DFT results

With HSE06, we obtain for an As dangling bond (backed by one Al, one Ga and one In) with S in place of the As near the interface of Al2O3 on As-terminated In0.5Ga0.5As(001) (0.8 Å into the In0.5Ga0.5As from interface 2, the lower As-terminated (001) face of In0.5Ga0.5As against Al2O3) (remark: one site in one model; shallow levels aren't counted) a stable charge state q for E_F anywhere in the In₀.₅Ga₀.₅As band gap of 0.00 e.